Calculated properties

Q: What does r2SCAN + Boltzmann transport with a constant relaxation time give for milotaite (PdSbSe) (r2SCAN-relaxed structure) (remark: this method missed its lab check on Hall coefficients for a constant mean free path; the mean Hall coefficient's sign depends on the scattering that is assumed)?
A: The ordinary Hall coefficient R_0 in the weak-field limit at 295 K (negative for electron-like carriers) is -8.24 ×10⁻¹⁰ m³/C.

Q: What does PBEsol + Boltzmann transport with a constant relaxation time give for YCuSi (space group P63/mmc) (r2SCAN structure) (remark: the same calculation in r2SCAN missed its lab check on Hall coefficients for a constant mean free path; the mean Hall coefficient's sign depends on the scattering that is assumed)?
A: The initial slope dρ_H/dB of the ordinary Hall resistivity for B ∥ a at 295 K (negative if electron-like) is 8.12 ×10⁻¹⁰ m³/C, the 295 K low-field ordinary Hall coefficient (B along c, electrons negative, holes positive) is 12.4 ×10⁻¹⁰ m³/C and the low-field ordinary Hall constant at 295 K, averaged over field directions (positive if hole-like) is 9.56 ×10⁻¹⁰ m³/C.

Task: estimate the HSE06 + Boltzmann transport with a constant relaxation time result for Au5 Ca1 (space group F-43m, cubic) (r2SCAN-relaxed structure) (remark: the same calculation in r2SCAN missed its lab check on Hall coefficients for a constant mean free path).
Answer: ordinary Hall coefficient R_0 in the weak-field limit at 295 K (negative for electron-like carriers) -5.22 ×10⁻¹⁰ m³/C

Q: What does r2SCAN + Boltzmann transport with electron-phonon scattering give for Heusler LuNi2Sn (space group Fm-3m, cubic) (remark: this method missed its lab check on Hall coefficients for a constant mean free path)?
A: The ordinary Hall coefficient R_0 in the weak-field limit at 295 K (negative for electron-like carriers) is 6.24 ×10⁻¹⁰ m³/C and the phonon-limited Hall mobility μ_H at 295 K is 13 cm²/Vs.

Task: estimate the r2SCAN + Boltzmann transport with a constant relaxation time result for Au1 Si1 Y1 (space group P63/mmc, hexagonal) (r2SCAN-relaxed structure) (remark: this method missed its lab check on Hall coefficients for a constant mean free path; the mean Hall coefficient's sign depends on the scattering that is assumed).
Answer: initial slope dρ_H/dB of the ordinary Hall resistivity for B ∥ a at 295 K (negative if electron-like) 2.15 ×10⁻¹⁰ m³/C, 295 K low-field ordinary Hall coefficient (B along c, electrons negative, holes positive) 18.5 ×10⁻¹⁰ m³/C and low-field ordinary Hall constant at 295 K, averaged over field directions (positive if hole-like) 7.62 ×10⁻¹⁰ m³/C

Task: estimate the PBEsol + Boltzmann transport with a constant relaxation time result for AuCu3-type YSn3 (space group Pm-3m, cubic) (r2SCAN-relaxed structure) (remark: the same calculation in r2SCAN missed its lab check on Hall coefficients for a constant mean free path; the mean Hall coefficient's sign depends on the scattering that is assumed).
Answer: ordinary Hall coefficient R_0 in the weak-field limit at 295 K (negative for electron-like carriers) 0.116 ×10⁻¹⁰ m³/C

Task: estimate the r2SCAN + Boltzmann transport with a constant mean free path result for Ba3 Ge16 Rh4 (space group I4/mmm, tetragonal) (r2SCAN-relaxed structure) (remark: this method missed its lab check; the bands' parts of the mean Hall coefficient nearly cancel, so unequal scattering could change even its sign).
Answer: initial slope dρ_H/dB of the ordinary Hall resistivity for B ∥ a at 295 K (negative if electron-like) 1.22 ×10⁻¹⁰ m³/C, 295 K low-field ordinary Hall coefficient (B along c, electrons negative, holes positive) 1.01 ×10⁻¹⁰ m³/C and low-field ordinary Hall constant at 295 K, averaged over field directions (positive if hole-like) 1.15 ×10⁻¹⁰ m³/C

Task: estimate the r2SCAN + Boltzmann transport with a constant mean free path result for Ga6 La1 (space group P4/nbm, tetragonal) (r2SCAN-relaxed structure) (remark: this method missed its lab check; so anisotropic that a polycrystal's value can lie far from the mean).
Answer: initial slope dρ_H/dB of the ordinary Hall resistivity for B ∥ a at 295 K (negative if electron-like) -11.3 ×10⁻¹⁰ m³/C, 295 K low-field ordinary Hall coefficient (B along c, electrons negative, holes positive) -5.09 ×10⁻¹⁰ m³/C and low-field ordinary Hall constant at 295 K, averaged over field directions (positive if hole-like) -9.21 ×10⁻¹⁰ m³/C

Q: What does LAK + Boltzmann transport with a constant relaxation time give for Ni5 P3 Sr1 (space group Cmcm, orthorhombic) (after r2SCAN structural relaxation, unit cell with a < c < b) (remark: the same calculation in r2SCAN missed its lab check on Hall coefficients for a constant mean free path; a component's sign depends on the scattering that is assumed)?
A: The initial slope dρ_H/dB of the ordinary Hall resistivity for B ∥ a at 295 K (negative if electron-like) is 4.60 ×10⁻¹⁰ m³/C, the ordinary R_H at 295 K (H ∥ b, low-field limit, negative if electron-like) is -0.117 ×10⁻¹⁰ m³/C, the 295 K low-field ordinary Hall coefficient (B along c, electrons negative, holes positive) is 3.87 ×10⁻¹⁰ m³/C and the low-field ordinary Hall constant at 295 K, averaged over field directions (positive if hole-like) is 2.78 ×10⁻¹⁰ m³/C.

Task: estimate the r2SCAN + SOC + Boltzmann transport with a constant mean free path result for Ta2Si (space group I4/mcm) (r2SCAN structure) (remark: the same calculation in r2SCAN missed its lab check).
Answer: initial slope dρ_H/dB of the ordinary Hall resistivity for B ∥ a at 295 K (negative if electron-like) -3.85 ×10⁻¹⁰ m³/C, 295 K low-field ordinary Hall coefficient (B along c, electrons negative, holes positive) -14.3 ×10⁻¹⁰ m³/C and low-field ordinary Hall constant at 295 K, averaged over field directions (positive if hole-like) -7.35 ×10⁻¹⁰ m³/C

Q: What does r2SCAN + SOC + Boltzmann transport with a constant mean free path give for Ti2GeC MAX phase (r2SCAN-relaxed structure) (remark: the same calculation in r2SCAN missed its lab check; a component's sign depends on the scattering that is assumed)?
A: The initial slope dρ_H/dB of the ordinary Hall resistivity for B ∥ a at 295 K (negative if electron-like) is -1.58 ×10⁻¹⁰ m³/C, the 295 K low-field ordinary Hall coefficient (B along c, electrons negative, holes positive) is -2.04 ×10⁻¹⁰ m³/C and the low-field ordinary Hall constant at 295 K, averaged over field directions (positive if hole-like) is -1.73 ×10⁻¹⁰ m³/C.

Task: estimate the r2SCAN + Boltzmann transport with a constant relaxation time result for Sm-type metallic lithium (r2SCAN-relaxed structure) (remark: this method missed its lab check on Hall coefficients for a constant mean free path).
Answer: initial slope dρ_H/dB of the ordinary Hall resistivity for B ∥ a at 295 K (negative if electron-like) -1.33 ×10⁻¹⁰ m³/C, 295 K low-field ordinary Hall coefficient (B along c, electrons negative, holes positive) -1.19 ×10⁻¹⁰ m³/C and low-field ordinary Hall constant at 295 K, averaged over field directions (positive if hole-like) -1.28 ×10⁻¹⁰ m³/C